r2SCAN+rVV10 run on Na3Tl2TaSe6 (space group C2/m) finished: absorption cross section per unit volume of a small sphere in water from 400 to 700 nm = 20 μm²/μm³, absorption cross section per unit volume of a small sphere in water from 700 to 1350 nm = 12 μm²/μm³
r²SCAN run on Zr2GeSb (space group R-3m) finished: DOS at EF with SOC = 0.51 per eV per atom
r²SCAN run on Y2ZnGa2 (space group C2/m) finished: saturation magnetisation μ_0M_s = 0.060 T, spin polarization at the Fermi level = 28 %
r²SCAN run on V2Rh3Pt3 (space group Pm) finished: second-order elastic constant C11 = 433 GPa, second-order elastic constant C12 = 184 GPa, second-order elastic constant C13 = 173 GPa, second-order elastic constant C22 = 422 GPa, second-order elastic constant C23 = 174 GPa, second-order elastic constant C33 = 420 GPa
r2SCAN+U+rVV10 shifted to the HSE06 gap run on Cd5MnBr12 (space group C2/m) finished: refractive index at 589 nm normal to the ab plane = 2.02, refractive index na at 589 nm = 2.05, refractive index n along [010] at λ = 589 nm = 2.05
r2SCAN+rVV10 run on CsUH2Cl8 (space group P-1) finished: saturation magnetisation μ_0M_s = 0.037 T
r²SCAN run on Hf2FeIr (space group P4/mmm) finished: average interband dielectric loss factor ε″ over the 800–2500 nm band = 27
r2SCAN+rVV10 run on SrGa2As2 (space group R-3m) finished: absorption cross section per unit volume of a small sphere in water from 400 to 700 nm = 4.9 μm²/μm³, absorption cross section per unit volume of a small sphere in water from 700 to 1350 nm = 0.78 μm²/μm³